Compound & Symmetry & Case & Functional & Electronic DOS in a window of about ±0.2 eV centered on the Fermi energy [states/eV per atom] & Mean Fermi velocity ⟨v$_{F}$⟩ [10⁵ m/s] \\
\hline
Mo$_{2}$W & P$\bar{3}$m1 & -2.4% uniaxial strain along [0001] & PBE & 0.559 & 7.499 \\